Calculated properties

a (01-13)-oriented BiHgSe surface (P-3m1, no. 164) was studied in r²SCAN+rVV10 (remark: perhaps lowered by a distortion), where its surface formation energy equals 0.32 J m-2.